Simulation summary

[DFT-r2SCAN] AlRh₇Ni₆Ag₂ (I-42m, no. 121) (remark: doubtful: it includes the strain energy of another functional's geometry): enthalpy of mixing ΔH_mix from the P-4m2 end members Al₄Ni₃Ag and Rh₄Ni₃Ag = -88.24 meV/atom
[DFT-PBEsol] Al₇RhNi₆Ag₂ (I-42m, no. 121) (remark: doubtful: the cell and its end members may not have kept one structure): enthalpy of mixing ΔH_mix from the P-4m2 end members Al₄Ni₃Ag and Rh₄Ni₃Ag = -142.2 meV/atom